Crystal & Space group & Case & Functional & Net moment [μB/atom] \\
\hline
CCo₄Fe₂Ge₂ & No. 139 & (101)-oriented surface, d_slab = 4.1 Å & PBEsol & 0.87 \\
AlCu₄Ni₂ & No. 160 & (11-20)-oriented surface, d_slab = 6.4 Å & PBEsol & 0.07 \\
NiPt₃ & No. 47 & (110)-oriented surface, d_slab = 8.8 Å & r2SCAN & 0.54 \\
InO₄Os & No. 14 & - & HSE06 & 0.50 \\
Co₂NiRu₂Si₁₀ & - & film, in (110) orientation,, thickness: approx. 9 Å, indexing: ordered cell, substitution: V for outermost Co & r2SCAN & 0.12 \\
Br₄CrLi & No. 10 & 2D sheet, 1L & HSE06 & 0.50 \\
Au₂GdSi₂ & No. 139 & (100)-oriented surface, d_slab = 4.2 Å & PBEsol & 1.42 \\
Gd₂O₅Zr & No. 63 & (001)-oriented surface, d_slab = 5.4 Å & r2SCAN & 1.75 \\
WCr2 & I4/mmm & (001) surface, 8.8 Å film & SCAN+rVV10 & 0.87 \\
Co₃Ni & No. 166 & (11-20)-oriented surface, d_slab = 7.3 Å & r2SCAN+rVV10 & 1.58 \\
Co₂Fe₂NiPt & No. 164 & (10-10)-oriented surface, d_slab = 10.5 Å & HSEsol & 1.94 \\
HfMn₃Ta₂ & No. 123 & (110)-oriented surface, d_slab = 4.3 Å & PBEsol & 0.67 \\